First-principles data

1. ordered ZnSe$_{0.5}$Te$_{0.5}$ (No. 26): DFT-PBEsol calculated direct gap E$_{g}$,dir 1.038 eV; vs experiment: ZnSe0.5Te0.5 (alloy, F-43m): band gap 2.3 eV
2. Mg$_{2}$ZnO$_{3}$ (No. 71): r2SCANh calculated direct gap E$_{g}$,dir 5.242 eV
3. CaSc$_{2}$ZrO$_{6}$ (No. 146), at p = 7.5 GPa: AM05 calculated direct gap E$_{g}$,dir 4.523 eV
4. SrMgSe$_{2}$ (No. 166): DFT-HSE06 calculated direct gap E$_{g}$,dir 3.202 eV
5. CaMgSe$_{2}$ (No. 123), (100) plane strained biaxially by -0.5%: DFT-HSE06 calculated direct gap E$_{g}$,dir 2.268 eV
6. CsPbBr$_{3}$ (No. 167), (0001) plane strained biaxially by -3%: DFT-r2SCAN calculated direct gap E$_{g}$,dir 2.135 eV
7. Ba$_{2}$AlO$_{3}$Br (No. 129): r2SCAN+D3(BJ) calculated direct gap E$_{g}$,dir 4.088 eV
8. Pb$_{2}$Sn$_{2}$SeTe$_{3}$ (No. 160): PBEsol0 calculated direct gap E$_{g}$,dir 1.005 eV
9. tetragonal SiS$_{2}$, uniaxial ε_[001] = -4.5%, ε$_{⊥}$ = 0: HSEsol calculated direct gap E$_{g}$,dir 3.996 eV
10. Hf$_{3}$Pt$_{2}$SSe$_{9}$ (No. 156): RS-DDH+SOC calculated direct gap E$_{g}$,dir 1.385 eV
11. SnGe$_{2}$SiO$_{8}$ (No. 71): DFT (LDA) calculated direct gap E$_{g}$,dir 2.303 eV
12. ordered MgS$_{0.25}$Te$_{0.75}$ (No. 160): DD-r2SCANH+SOC calculated direct gap E$_{g}$,dir 3.175 eV